First-principles data

Within SevenNet-l3i5 (machine-learned potential), the hafnium germanide Hf2Ge (I4/mcm, no. 140) ((001) in-plane biaxial strain of -0.75%) is found to have an energy relative to the unstrained cell of 1.692 meV/atom and a mean in-plane stress, positive in tension of -1.856 GPa.
the magnesium zinc oxide MgZnO2 (P-4m2, no. 115) ((100) in-plane biaxial strain of -0.8%) was studied in rigid-ion Morse (force field), where its energy relative to the unstrained cell equals 0.948 meV/atom and its mean in-plane stress, positive in tension equals -1.583 GPa.
AlAs2B (R3m, no. 160) ((0001) in-plane biaxial strain of +0.8%) was studied in PBEsol+D3(BJ), where its energy relative to the unstrained cell equals 1.220 meV/atom and its mean in-plane stress, positive in tension equals 1.501 GPa.
Al2As3B (I-4m2, no. 119) ((110) in-plane biaxial strain of -1%) was studied in PET-MAD-S 1.6 (machine-learned potential), where its energy relative to the unstrained cell equals 2.038 meV/atom and its mean in-plane stress, positive in tension equals -1.603 GPa.
Within PET-OMat-S+D3(BJ) (machine-learned potential), indium monophosphide ([111] axis strained uniaxially by +2%) is found to have an energy relative to the unstrained cell of 3.124 meV/atom and a uniaxial stress, positive in tension of 2.029 GPa.
Within PET-MAD-S 1.6+D3(BJ) (machine-learned potential), C2SiTi (R3m, no. 160) ((0001) in-plane biaxial strain of -1%) is found to have an energy relative to the unstrained cell of 3.238 meV/atom and a mean in-plane stress, positive in tension of -4.518 GPa.
Within CHGNet 0.3.0 (machine-learned potential), α-N2SZr2 (ε_biax = +3% in the (0001) plane, all other strains zero) is found to have an energy relative to the unstrained cell of 23.54 meV/atom and a mean in-plane stress, positive in tension of 7.044 GPa.
gallium mononitride ((0001) in-plane biaxial strain of -2.25%) was studied in AM05, where its energy relative to the unstrained cell equals 16.33 meV/atom and its mean in-plane stress, positive in tension equals -10.43 GPa.